{"compound": "SrMg2Mo3O12", "space_group": "R-3c", "method": "r²SCAN+U", "density [g/cm3]": 3.39}
{"compound": "Ac4Cu3IrO12", "space_group": "P-1", "method": "r²SCAN", "density [g/cm3]": 9.72, "crystal binding energy relative to isolated atoms [eV/atom]": 5.64, "total density of states (TDOS) at EF [per eV per atom]": 0.112}
{"compound": "Li3Ni2CuSi2", "space_group": "P-4m2", "method": "r²SCAN", "density [g/cm3]": 4.81, "energy relative to competing phases [meV atom⁻¹]": 50, "crystal binding energy relative to isolated atoms [eV/atom]": 3.74, "total density of states (TDOS) at EF [per eV per atom]": 0.36}
{"compound": "Fe4Al3CrO12", "space_group": "R3", "method": "r²SCAN+U", "density [g/cm3]": 4.82, "energy relative to competing phases [meV atom⁻¹]": 25}
{"compound": "KAuTe2", "space_group": "Pmmm", "method": "HSEsol", "density [g/cm3]": 5.66, "energy relative to competing phases [meV atom⁻¹]": 49}
{"compound": "Tl2HfO3", "space_group": "Pnma", "method": "r²SCAN", "density [g/cm3]": 8.06, "energy relative to competing phases [meV atom⁻¹]": 52, "crystal binding energy relative to isolated atoms [eV/atom]": 5.36}
{"compound": "Mg3NiO4", "space_group": "Pm-3m", "method": "r²SCAN+U", "density [g/cm3]": 4.38, "energy relative to competing phases [meV atom⁻¹]": -5}
{"compound": "Sm2Ni3Ge", "space_group": "R-3m", "method": "GGA-PBE", "density [g/cm3]": 9.02, "energy relative to competing phases [meV atom⁻¹]": 94, "total density of states (TDOS) at EF [per eV per atom]": 0.68}
{"compound": "CoAsS", "space_group": "Pca21", "observed": "density 6.33 g/cm³ (cobaltite, natural mineral)", "method": "r²SCAN", "density [g/cm3]": 6.41, "energy relative to competing phases [meV atom⁻¹]": 6, "crystal binding energy relative to isolated atoms [eV/atom]": 3.99}
{"compound": "ScCoAl4Si", "space_group": "P4/mmm", "method": "r²SCAN", "density [g/cm3]": 3.68, "crystal binding energy relative to isolated atoms [eV/atom]": 4.41, "total density of states (TDOS) at EF [per eV per atom]": 0.263}
{"compound": "LiAlSi", "space_group": "F-43m", "method": "r²SCAN", "density [g/cm3]": 1.99, "energy relative to competing phases [meV atom⁻¹]": -102, "crystal binding energy relative to isolated atoms [eV/atom]": 3.53}
{"compound": "GaCr3O6", "space_group": "R3", "method": "GGA-PBE", "density [g/cm3]": 5.40, "energy relative to competing phases [meV atom⁻¹]": 32, "crystal binding energy relative to isolated atoms [eV/atom]": 5.28}
{"compound": "LiBa2As", "space_group": "P6_3/mmc", "method": "GGA-PBE", "density [g/cm3]": 3.83, "crystal binding energy relative to isolated atoms [eV/atom]": 2.78, "total density of states (TDOS) at EF [per eV per atom]": 0.77}
{"compound": "CsMnF4", "space_group": "I4/mcm", "method": "GGA-PBE", "density [g/cm3]": 3.42, "energy relative to competing phases [meV atom⁻¹]": 55, "crystal binding energy relative to isolated atoms [eV/atom]": 4.14}
{"compound": "IrBi4Br2", "space_group": "I4/m", "method": "GGA-PBE", "density [g/cm3]": 7.47, "energy relative to competing phases [meV atom⁻¹]": 21, "crystal binding energy relative to isolated atoms [eV/atom]": 3.17, "total density of states (TDOS) at EF [per eV per atom]": 0.34}
{"compound": "NaFeP", "space_group": "P4/nmm", "system": "non-spin-polarized", "method": "r²SCAN", "density [g/cm3]": 3.85, "crystal binding energy relative to isolated atoms [eV/atom]": 3.43, "total density of states (TDOS) at EF [per eV per atom]": 0.34}